## InVO4 (Pca2_1)
r2SCANh results
heat of formation: -2.06 eV atom⁻¹